Calculated properties

MACE-MPA-0 (machine-learned potential) run on MoSi5Ge6 in P3m1 finished: lowest optical phonon at the zone centre (negative if imaginary) = 12.84 cm⁻¹
HSE06 run on YHOSe in P2_1/m, biaxial ε∥ = -4.5%, (001) plane finished: lowest optical phonon at the zone centre (negative if imaginary) = 90.77 cm⁻¹
r²SCAN run on CrSi2 (chromium disilicide) in Fddd, +3% biaxial strain in (001), no Poisson relaxation finished: lowest optical phonon at the zone centre (negative if imaginary) = 171.1 cm⁻¹
PBEsol run on MnFeAuAl3 in I4/mmm finished: lowest optical phonon at the zone centre (negative if imaginary) = 31.23 cm⁻¹